DFT (r2SCAN) gives an O atom (of a hydroxyl; neighbours Zn at 1.96 Å (which has 5 O), Zn at 2.11 Å (5 O), In at 2.26 Å (5 O); H at 0.974 Å; 0.97 Å from the defect) at interstitial H (charge +1; as a hydroxyl; nearest metals Zn at 2.3 Å, Zn at 2.4 Å, In at 2.5 Å, Ga at 2.7 Å and Ga at 3.4 Å) in amorphous InGaZnO4 with a low mass density of 5.53 g cm⁻³ (remark: such values missed their lab check; a learned potential made the glass) a ¹⁷O quadrupolar coupling constant C_Q of -5.00 MHz and an EFG asymmetry parameter η of 0.52.